DFT results

Formula & Space group & System & Theory & Remark & Energy of substitution [eV] \\
\hline
K$_{6}$CuSi$_{2}$O$_{8}$ & P-1, #2 & substitutional fluorine on the oxygen site (F$_{\mathrm{O}}$) (site 4 of 4), 1 out of 16 & vdW-DF-C09 & doubtful: it includes the strain energy of another functional's geometry & -0.59 \\
In$_{5}$Ga$_{2}$Te$_{5}$Se$_{2}$ & Cm, #8 & substitutional bismuth on the indium site (Bi$_{\mathrm{In}}$) (site 4 of 5), 1 out of 15 & DFT (r2SCAN) & - & 0.57 \\
BaRh$_{2}$GaAs & I4mm, #107 & substitutional phosphorus on the arsenic site (P$_{\mathrm{As}}$), 1 out of 5 & optPBE-vdW & doubtful: it includes the strain energy of another functional's geometry & -0.49 \\
epsilon-Ti$_{2}$N & - & substitutional niobium on the titanium site (Nb$_{\mathrm{Ti}}$), 1 out of 16 & hybrid DFT (HSE06) & - & 0.64 \\
L10 VRh & - & substitutional indium on the rhodium site (In$_{\mathrm{Rh}}$), 1 out of 16 & DFT (r2SCAN) & - & 0.89 \\
YPt$_{2}$Cu & P4/mmm, #123 & substitutional iron on the platinum site (Fe$_{\mathrm{Pt}}$), 1 out of 16 & hybrid DFT (HSE06) & doubtful: the cell isn't fully relaxed & 2.52 \\
Ga$_{6}$PAs$_{5}$ & Pm, #6 & substitutional bismuth on the arsenic site (Bi$_{\mathrm{As}}$) (site 3 of 5), 1 out of 10 & PBEsol+D3 & doubtful: it includes the strain energy of another functional's geometry & 1.17 \\
Mn$_{2}$Ge & P6$_{3}$/mmc, #194 & substitutional antimony on the germanium site (Sb$_{\mathrm{Ge}}$), 1 out of 12 & hybrid DFT (HSE06) & doubtful: it includes the strain energy of another functional's geometry & 0.56 \\
GaPSSe$_{3}$ & P1, #1 & substitutional chlorine on the sulfur site (Cl$_{\mathrm{S}}$), 1 out of 6 & MACE-MPA-0 (machine-learned potential) & - & -0.46 \\
4H(b)-TaSe$_{2}$ & - & substitutional tin on the selenium site (Sn$_{\mathrm{Se}}$) (site 2 of 2), 1 out of 24 & SevenNet-0 (machine-learned potential) & doubtful: it includes the strain energy of another functional's geometry & 1.85 \\
Hf$_{4}$CuGaC$_{2}$ & P-6m2, #187 & substitutional zinc on the copper site (Zn$_{\mathrm{Cu}}$), 1 out of 4 & MS0 & doubtful: it includes the strain energy of another functional's geometry & -0.34 \\
Zr$_{6}$Sn$_{2}$O & P4/mnc, #128 & substitutional hafnium on the zirconium site (Hf$_{\mathrm{Zr}}$) (13-fold site), 1 out of 24 & DFT (PBEsol) & - & 0.28 \\
Ta$_{2}$V$_{3}$Mo & R-3m, #166 & substitutional chromium on the vanadium site (Cr$_{\mathrm{V}}$), 1 out of 12 & SevenNet-l3i5 (machine-learned potential) & - & -0.22 \\
Sc$_{5}$Si$_{3}$ & P6$_{3}$/mcm, #193 & substitutional bismuth on the silicon site (Bi$_{\mathrm{Si}}$), 1 out of 12 & DFT (PBEsol) & - & 0.47 \\
Au$_{7}$Al$_{5}$ & C2/m, #12 & substitutional palladium on the gold site (Pd$_{\mathrm{Au}}$) (next to 4 Al and 9 Au), 1 out of 21 & DFT (PBEsol) & - & -0.87 \\
H$_{6}$AlO$_{4}$I & C2/c, #15 & substitutional germanium on the aluminum site (Ge$_{\mathrm{Al}}$), 1 out of 4 & DFT (PBEsol) & - & 5.77 \\
Ti$_{2}$PdZn & F-43m, #216 & substitutional gallium on the zinc site (Ga$_{\mathrm{Zn}}$), 1 out of 8 & DFT (r2SCAN) & - & -0.76 \\
BaYBSe4 & P21/m & Cl substituting for Se (site 1 of 3), 1 in 16 & DFT (r2SCAN) & - & -0.34 \\
Ca$_{2}$Ru$_{2}$O$_{7}$ & I4$_{1}$/amd, #141 & substitutional chlorine on the oxygen site (Cl$_{\mathrm{O}}$) (next to 4 Ca), 1 out of 28 & DFT (r2SCAN) & doubtful & 0.69 \\
In$_{2}$GaAlTe$_{4}$ & I-42m, #121 & substitutional lead on the indium site (Pb$_{\mathrm{In}}$), 1 out of 8 & r2SCAN+rVV10 & doubtful: the cell's symmetry or starting geometry may have kept it from a lower structure & 0.24 \\
Cd$_{3}$ZnS$_{3}$Te & P1, #1 & substitutional indium on the cadmium site (In$_{\mathrm{Cd}}$) (site 2 of 6), 1 out of 12 & hybrid DFT (HSE06) & - & 1.27 \\
Ti$_{2}$Pd$_{3}$ & C2/m, #12 & substitutional cadmium on the titanium site (Cd$_{\mathrm{Ti}}$), 1 out of 12 & DFT (r2SCAN) & doubtful: it includes the strain energy of another functional's geometry & 0.55 \\
ZnO & F-43m, #216 & substitutional palladium on the zinc site (Pd$_{\mathrm{Zn}}$), 1 out of 16 & hybrid DFT (HSE06) & doubtful: it includes the strain energy of another functional's geometry & 4.39 \\
Hf$_{3}$Zr$_{4}$N$_{7}$ & R3, #146 & substitutional selenium on the nitrogen site (Se$_{\mathrm{N}}$) (site 2 of 3), 1 out of 14 & SCAN & doubtful: it includes the strain energy of another functional's geometry & 4.63 \\